## Mn3Ga (P6_3/mmc, hexagonal), 6 GPa
PBEsol+SOC results
remark: not the ground state
net magnetization: 0.7 Bohr magnetons per atom
experimental value: Mn3Ga (D0_22, I4/mmm) at ambient pressure: saturation moment per atom = 0.1 μB

## VTeS (P2/m, monoclinic), FM ordering
DFT (LDA) results
net magnetization: 0.1 Bohr magnetons per atom

## PtNi15 (P-6m2, hexagonal)
DFT (LDA) results
net magnetization: 0.5 Bohr magnetons per atom

## Mn2RhSe4 (C2/m, monoclinic), parallel spin configuration
vdW-DF-cx results
net magnetization: 0.8 Bohr magnetons per atom

## Ti2Cu3Ga (Cmmm, orthorhombic)
optB88-vdW results
net magnetization: 0.3 Bohr magnetons per atom

## Zr2Ti3Cr (R-3m, rhombohedral)
DFT (LDA) results
net magnetization: 0.2 Bohr magnetons per atom

## Ba2MnMoO6 (I4/m, tetragonal), in the unit cell of Sr2MnMoO6
DFT (PBEsol) results
remark: doubtful
net magnetization: 0.1 Bohr magnetons per atom

## Mn2Fe2Ni3 (R3m, rhombohedral), 15 GPa
DFT (PBEsol) results
net magnetization: 0.3 Bohr magnetons per atom

## Fe3CuO (Pm-3m, cubic)
DFT (PBEsol) results
net magnetization: 1.4 Bohr magnetons per atom

## Pt7Co (I4/mmm, tetragonal)
DFT (PBEsol) results
remark: not the ground state
net magnetization: 0.0 Bohr magnetons per atom

## O (P42/mnm), at 2 GPa
rev-vdW-DF2 results
net magnetization: 1.0 Bohr magnetons per atom

## PdF2-type NiF2, parallel spin configuration
PBEsol+SOC results
net magnetization: 0.7 Bohr magnetons per atom